Computed values

r2SCAN+U run on K2AgPuCl6 (space group P21/c) finished: mean Bader atomic volume of potassium = 21.8 Å³, mean Bader atomic volume of silver = 19.9 Å³, mean Bader atomic volume of plutonium = 20.3 Å³, mean Bader atomic volume of chlorine = 33.7 Å³
DFT-r2SCAN run on HfZrGe2Sb2 (space group P4mm, #99) finished: mean Bader atomic volume of hafnium = 14.8 Å³, mean Bader atomic volume of zirconium = 14.9 Å³, mean Bader atomic volume of germanium = 20.5 Å³, mean Bader atomic volume of antimony = 27.5 Å³